Simulation summary

According to r²SCAN+rVV10, Ta4Ru2NiPdSn4 (I-4) has an energy of mixing from Ta2RuNiSn2 and Ta2RuPdSn2 in the I-42d structure of 2.792 meV/atom.